Computed values

| Formula | Space group | System | Functional | Result | experimental value |
|---|---|---|---|---|---|
| MnZn2Al6 | #190 | - | PBEsol+SOC | density of states within about 0.4 eV of the Fermi level 0.463 states/eV per atom; largest spin moment on one atom 1.622 μB; largest orbital moment on one atom, in size 0.006 μB | - |
| HfTiVN4 | Cmc21 | - | HISS | density of states within about 0.4 eV of the Fermi level 0.080 states/eV per atom | - |
| HfTaSeTe3 | #6 | biaxial ε_∥ = +1%, (001) plane | HISS | calculated band gap 0.00 eV | - |
| fcc Pt | - | - | AM05 | density of states within about 0.2 eV of the Fermi level 1.761 states/eV per atom; mean Fermi velocity 4.366 10⁵ m/s; shear modulus (Hill average) 74.69 GPa; Young's modulus (Hill average) 206.5 GPa; elastic constant C11 367.4 GPa; elastic constant C12 255.9 GPa | shear modulus 60.9 GPa (annealed), Young's modulus 170 GPa (fcc, 293 K), C11 346.7 GPa (single crystal, 300 K), C12 250.7 GPa (single crystal, 300 K) |
| Nb3SnS5Se3 | P3m1 | - | rev-vdW-DF2 | volume 21.1 Å³ per atom | - |
| Rb2TiF5 | P4/mmm | - | PBEsol | net moment 0.12 μB per atom | - |
| LuAsO3 | #160 | - | MACE-MPA-0 (machine-learned potential) | elastic constant C44 24.35 GPa; Poisson's ratio (Hill average) 0.337; longitudinal speed of sound in a polycrystal 4.431 km/s; transverse speed of sound in a polycrystal 2.197 km/s; elastic Debye temperature 287.8 K | - |
| Dy3Zn3Si2Ge | P-62m | - | HSE06 | calculated band gap 0.00 eV | - |